First-principles data

As1 Hf2 Ni1 P1 in P63/mmc by r2SCAN meta-GGA → bulk modulus B_0 167 GPa
Au2 La3 Pd3 in P-62m by r2SCAN meta-GGA → bulk modulus B_0 88 GPa
Mo1 Pd1 Ti2 in P4/mmm by r2SCAN+rVV10 → bulk modulus B_0 178 GPa
Hf6Os7Al16 in Fm-3m by DFT (PBEsol) → bulk modulus B_0 173 GPa
Ag2 Ge1 Hg1 Se3 Te1 in Cm by r2SCAN+rVV10 → bulk modulus B_0 38 GPa
Cd1 Hg2 S3 in Cmc21 by r2SCAN+rVV10 → bulk modulus B_0 62 GPa
C2 N1 Zr3 in P-3m1 by DFT-LDA → bulk modulus B_0 259 GPa
TiMoB2 in Amm2 by r2SCAN meta-GGA → bulk modulus B_0 276 GPa
B6 Er2 Rh9 in P6/mmm by r2SCAN meta-GGA → bulk modulus B_0 222 GPa
Co5 Fe1 Mn6 in Immm by r2SCAN meta-GGA → bulk modulus B_0 171 GPa
Ni1 Si3 Y3 in Imm2 by r2SCAN meta-GGA → bulk modulus B_0 96 GPa
Cu6 Si2 Zr1 in P4/mmm by r2SCAN+rVV10 → bulk modulus B_0 162 GPa
elpasolite Rb2NaYF6 by r2SCAN meta-GGA → bulk modulus B_0 41 GPa
Cu1 O2 Rb1 in Cmcm by r2SCAN+U → bulk modulus B_0 38 GPa
Ca6 Ge1 O8 in Fm-3m by r2SCAN meta-GGA → bulk modulus B_0 116 GPa
Cu4 Hf1 Mg1 in F-43m by r2SCAN meta-GGA → bulk modulus B_0 133 GPa
Au6 Ba12 Pt1 in R-3 by r2SCAN meta-GGA → bulk modulus B_0 21 GPa
HfReSi in P-62m by r2SCAN meta-GGA → bulk modulus B_0 232 GPa
Hg4 In2 Mn1 Te8 in I-4m2 by r2SCAN+rVV10 → bulk modulus B_0 35 GPa
Ge1 Na2 O6 Te1 in P-31c by r2SCAN meta-GGA → bulk modulus B_0 88 GPa
Al4 Co1 Lu2 Si2 in I4/mmm by r2SCAN meta-GGA → bulk modulus B_0 107 GPa
Nb1 Ti1 in Cmmm by r2SCAN meta-GGA → bulk modulus B_0 138 GPa
Ag1 Hg8 Se12 Zn3 in P1 by r2SCAN+rVV10 → bulk modulus B_0 57 GPa
Ba3AlSb3 in Cmce by r2SCAN+rVV10 → bulk modulus B_0 35 GPa